DFT results

crystal; case; functional; result
cubic diamond (carbon); Ti on a lattice site (TiC), charge state -1, S = 1/2, approximately D2d symmetry; DD-PBE0 on HSE06 geometries; "net spin magnetization summed over all C sites 0.29 electrons; net spin magnetization summed over all Ti sites 0.71 electrons"
4H-carborundum; Ni interstitial (Ni_i), 4H structure, defect charge +2, spin state S = 1, point group ≈ C_3v; DD-PBE0 on HSE06 geometries; "net spin magnetization summed over all C sites 0.58 electrons; net spin magnetization summed over all Ni sites 1.20 electrons; net spin magnetization summed over all Si sites 0.22 electrons"